Calculated properties

diamond(111), with one H on each top C atom, after adsorbing 4.6 H per nm², 0.88 nm² cell
functional: r2SCAN+rVV10
remark: a rebuilt layer, which a real surface needn't reach; from a provisional projection
average ICOHP of the intact C–C back bonds before surface modification, for a lifted surface C that binds 1 added H: -10.78 eV
ICOHP_avg of the unbroken back bonds to C following modification (raised surface C bearing 1 added H): -17.37 eV